{"formula": "GaPO3S", "sg": "P1", "xc": "r²SCAN", "mean on-site interatomic force constant (IFC) for Ga [N/m]": 322, "mean on-site interatomic force constant (IFC) for P [N/m]": 869, "mean on-site interatomic force constant (IFC) for O [N/m]": 361, "mean on-site interatomic force constant (IFC) for S [N/m]": 199}
{"formula": "Ba3WO6", "sg": "P-1", "xc": "r²SCAN", "mean on-site interatomic force constant (IFC) for Ba [N/m]": 103, "mean on-site interatomic force constant (IFC) for W [N/m]": 555, "mean on-site interatomic force constant (IFC) for O [N/m]": 166}
{"formula": "D019 Ni3Zr", "sg": "P6_3/mmc", "xc": "r²SCAN", "mean on-site interatomic force constant (IFC) for Zr [N/m]": 179, "mean on-site interatomic force constant (IFC) for Ni [N/m]": 141}
{"formula": "AgPS2", "sg": "R-3", "xc": "r²SCAN", "mean on-site interatomic force constant (IFC) for Ag [N/m]": 35, "mean on-site interatomic force constant (IFC) for P [N/m]": 195, "mean on-site interatomic force constant (IFC) for S [N/m]": 137}
{"formula": "Mg3O4V", "sg": "P2/c", "xc": "r2SCAN+U", "mean on-site interatomic force constant (IFC) for Mg [N/m]": 184, "mean on-site interatomic force constant (IFC) for V [N/m]": 266, "mean on-site interatomic force constant (IFC) for O [N/m]": 198}
{"formula": "Cr3Mg2S8V", "sg": "R-3m", "xc": "r²SCAN", "mean on-site interatomic force constant (IFC) for Mg [N/m]": 113, "mean on-site interatomic force constant (IFC) for Cr [N/m]": 186, "mean on-site interatomic force constant (IFC) for V [N/m]": 161, "mean on-site interatomic force constant (IFC) for S [N/m]": 143}
{"formula": "CCoY", "sg": "P4_2/mmc", "xc": "r²SCAN", "mean on-site interatomic force constant (IFC) for Y [N/m]": 150, "mean on-site interatomic force constant (IFC) for Co [N/m]": 214, "mean on-site interatomic force constant (IFC) for C [N/m]": 262}
{"formula": "hexagonal gallium(II) sulfide", "xc": "r2SCAN+rVV10", "mean on-site interatomic force constant (IFC) for Ga [N/m]": 172, "mean on-site interatomic force constant (IFC) for S [N/m]": 152}